crystal	space group	case	theory	heat of solution of As on C's site [eV]	heat of solution of As on C's site at saturation [eV]	change of volume by one atom of As on C's site [Å³]
V8C7	P4332	dilute solid solution of arsenic	DFT-r2SCAN	3.72	3.82	13.8
Ti2V3C4	C2/m	dilute solid solution of arsenic	DFT (LDA)	2.18	3.75	12.4
Hf2TiC3	P-3m1	dilute solid solution of arsenic	DFT-r2SCAN	0.55	1.68	13.4